Simulation summary

[HSE] Pd12In3Bi (P4/mmm): computed band gap Eg = 0.00 eV
[HSE] SrLa₃V₄O₁₆ (P4̄m2, No. 115): computed band gap Eg = 0.34 eV